First-principles data

Crystal; Space group; Functional; Remark; Result
BeS; P6₃mc; r2SCAN; signs depend on the cell's orientation; "second-harmonic coefficient (d33) 3.30 pm/V; second-harmonic coefficient (d31) -1.47 pm/V"
NaYP₂O₇; P2₁; r2SCAN; signs depend on the cell's orientation; "second-harmonic coefficient (d22) -0.87 pm/V; second-harmonic coefficient (d23) 0.47 pm/V; second-harmonic coefficient (d16) 0.45 pm/V; second-harmonic coefficient (d14) 0.09 pm/V"